First-principles data

Compound  Space group  Case  observed  Functional  Remark  Calculated electronic band gap [eV]
AgCuHgSnSe4  I-4  on the lattice of AgCuHgGeSe4  -  BEEF-vdW  -  0.0
ordered W₀.₅Mo₀.₅Ge₂  C2/m  -  -  HSE  -  0.0
LaPdCuZn  R3m  -2.4% biaxial strain in the (11-20) plane  -  HISS  -  0.0
bismuth oxide fluoride (BiOF)  R3̄m  -  BiOF (P4/nmm): band gap = 3.4 eV  WC  -  3.0
Nb5Cr  Cmmm  -3.6% biaxial strain in the (010) plane  -  HSE  -  0.0
ordered Ge₀.₇₅Si₀.₂₅  Pmma  -3% (010) biaxial strain  -  rSCAN  doubtful: the gap is so narrow that the bands may be crossed or inverted  0.1
AlB2N3  Cm  at 4 GPa  -  rev-vdW-DF2  -  2.7
ordered In₀.₅Ga₀.₅S₀.₅Te₀.₂₅Se₀.₂₅  Pm  -  -  TASK  -  1.7
ordered Ba₀.₅Ca₀.₅Mo₂O₄  Amm2  +3.6% uniaxial deformation along [001]  -  LDA  -  0.0
TlPSSe₂  Immm  cell parameters taken from CsPSSe₂  -  r²SCAN  -  1.6
BaSrInAsO₆  F4̄3m  -  -  DD-PBE0  -  2.5
Tl₂AgIrCl₆ (thallium silver iridium chloride)  P3̄m1  cell parameters taken from Cs₂AgIrCl₆  -  HSE  -  3.3